Calculated properties

Q: What does rev-vdW-DF2//r²SCAN+rVV10 give for the ligand transfer F* + Si(CH3)3(OCH3) → OCH3* + SiF(CH3)3, which hands OCH3 to a top Si atom (originally bonded to 3 O and 1 F) on α-cristobalite SiO₂(101) at a surface fluorine density of 4.9 nm⁻² (1.63 nm² cell) (remark: not checked against measurements)?
A: The E_ads before reaction (negative = bound) is -0.38 eV, the E_rxn, isolated reactants to isolated products is -0.27 eV, the reaction energy before product desorption, relative to the separated reactants is -0.54 eV and the desorption energy of the product molecule is 0.26 eV.